First-principles data

As3Fe8Sb (No. 107) was studied in r2SCAN meta-GGA, where its magnetic moment equals 1.8 Bohr magnetons per atom.
LaPdMnGe2 (F222) was studied in r2SCAN meta-GGA, where its magnetic moment equals 0.8 Bohr magnetons per atom.
Co2CuHf (No. 123) was studied in HSE06 hybrid DFT, where its magnetic moment equals 0.2 Bohr magnetons per atom.
Within DFT-LDA, Fe3Mn (No. 221) (remark: doubtful) is found to have a magnetic moment of 0.2 Bohr magnetons per atom.
FeNiPt2 (No. 123) (uniaxial strain ε = -2.25% along [001]) was studied in HSE06 hybrid DFT, where its magnetic moment equals 1.4 Bohr magnetons per atom.
ReAg8 (I4/mmm) (on the lattice of RePt8) was studied in DFT-LDA, where its magnetic moment equals 0.0 Bohr magnetons per atom.
Within rVV10, C2FeN2S2 (No. 12) (uniaxial strain ε = +1.5% along [100]) (remark: not the ground state) is found to have a magnetic moment of 0.6 Bohr magnetons per atom.
RbFeSe2 (C2/c) was studied in GAM, where its magnetic moment equals 0.0 Bohr magnetons per atom.
Within DFT (PBEsol), Mn6InGaC2 (Fm-3m) (+2% uniaxial strain along [001]) is found to have a magnetic moment of 0.8 Bohr magnetons per atom.
FeInMn2 (No. 216) was studied in AM05 (remark: not the ground state), where its magnetic moment equals 1.8 Bohr magnetons per atom.
RbMnSe2 (I-4m2) was studied in r2SCAN+rVV10, where its magnetic moment equals 1.0 Bohr magnetons per atom.
DyO8V2Y (No. 119) was studied in DFT (PBEsol), where its magnetic moment equals 0.4 Bohr magnetons per atom.